DFT results

[rev-vdW-DF2] elementary step CH₃I* + * → CH₃* + I* on NbSi₂(101̄2) with Si termination (remark: this method missed its lab check): activation barrier from the adsorbed reactant = 0.63 eV, energy of the transition state relative to the gas-phase reactant = -0.05 eV
[r²SCAN + T-matrix and Boltzmann transport] zinc-blende AlP, Sn_P defect, charge -1, no free-carrier scattering, 1e20 defects/cm³, 300 K, relaxation-time approximation (remark: this method missed its lab check on dopants that give free carriers; the defect's scattering is probably a little low): phonon frequency (below which 50% of the heat is carried) = 3.7 THz, phonon mean free path (below which 50% of the heat is carried) = 92 nm
[rev-vdW-DF2//r²SCAN+rVV10] bare Cu(111) slab, reaction FC6H4NH2 → C6H5FN* + H* (by C-H scission), 0.88 nm² cell (remark: not checked against measurements): reaction energy (from the separated reactants to the adsorbed products) = -0.07 eV
[hybrid DFT (HSE06)] C in Fd3̄m, no. 227, Bi_C defect (remark: spin-orbit coupling matters here, and is left out; not converged with the cell's size; a charge may not be stable; the host's gap may be too narrow; this method missed its lab check): transition level above valence band (0/-1) = 5.29 eV, transition level below conduction band (0/-1) = 0.01 eV
[HSE06 on r²SCAN+rVV10 geometries] wurtzite GaN with Mg on 6.25% of the cation sites and compensating vacancies on 2.08% of the N sites, stress-free, one quasi-random Ga45Mg3N47 cell, lowest unconstrained path found for polarization reversal in 48 formula units (remark: not checked against measurements): switching barrier = 90.7 meV per formula unit
[PBE0-D3(BJ)//ωB97X-D3(BJ)] gaseous GaMe(hfac), name: (hexafluoroacetylacetonato)(methyl)gallium (remark: not checked against measurements; a ground state's spin is unsure): adiabatic electron affinity = 1.63 eV, anion vertical detachment energy = 2.55 eV
[rev-vdW-DF2//r²SCAN+rVV10] a-HfO₂ (6.7 OH/nm²), reaction O-H* + HfCp(NMe2)3 → O-Hf(C5H5)(NMe2)2* + HNMe2 (HfCp(NMe2)3 = (cyclopentadienyl)tris(dimethylamido)hafnium) at a full inhibitor layer of trichloro(propyl)silane (bound by Si(nPr)Cl3 + H* → SiC3H7Cl2* + HCl; 2.5 per nm²), less one molecule per cell,, 1.19 nm² cell (remark: not checked against measurements; a surface atom is drawn up, over an unknown barrier; one patch of a glass that a learned potential made): reaction energy (from the separated reactants to the adsorbed products) = -0.46 eV, reaction energy (from the separated reactants to the separated products) = -0.02 eV
[r²SCAN+rVV10] amorphous SiO2 with 2.1 OSiMe3 and 2.1 OH per nm², band of the rock of CH3 bonded to Si (mixed with the antisymmetric Si-C stretch of CH3 bonded to Si; the 2nd highest in wavenumber of 3 such; 6 modes per cell), 1.5 nm² cell (remark: such values missed their lab check in r2SCAN+rVV10; one small patch, and a learned potential made the glass): harmonic wavenumber of the band's lowest mode = 763 cm-1, harmonic wavenumber of the band's highest mode = 775 cm-1
[harmonic transition-state theory on r²SCAN+rVV10//rev-vdW-DF2] loss of one F atom from adsorbed SiF₄ to the Mo(321) surface, leaving SiF₃* and F*, at a silicon precoverage of 16.2 atoms per nm², 1.11 nm² cell (remark: the same calculation in rev-vdW-DF2 missed its lab check on clean surfaces' barriers): log10 of the forward rate constant in s⁻¹ (200 °C) = -0.5, log10 of the forward rate constant in s⁻¹ (300 °C) = 1.7, log10 of the forward rate constant in s⁻¹ (400 °C) = 3.2, log10 of the reaction probability per collision from the gas (300 °C) = -10.9
[RPBE + defect scattering theory] CaSi in Cmcm, no. 63 (remark: not checked against measurements; this defect holds the excess only above a site fraction of about 2e-04 at 400 °C): residual resistivity per at.% of excess Si (dilute limit, with off-center Si on Ca's site as the compensating defect) = 48.9 μΩ cm
[hybrid DFT (HSE06)] ZrO₂ in Pca2₁, no. 29, As_O defect, on the 4a site with 3 Zr + 1 O neighbours at a mean 2.23 Å (remark: a further charge may be stable; not checked against measurements): highest stable charge = 5 e, lowest stable charge = -1 e
[ωB97M-V/SMD//B3LYP-D4 with no outer waters] aqueous conversion of [TiO(C6H4O2)(OH)2]²⁻ (distorted square pyramidal, singlet, ligand bound by 2 phenolic O) to [Ti(C6H4O2)(OH)4]²⁻ (octahedral, singlet, ligand bound by 2 phenolic O), balanced by liquid water; ligand, in any protonation state: catecholate (remark: not checked against measurements): standard Gibbs energy change at 25 °C = 12.3 kJ/mol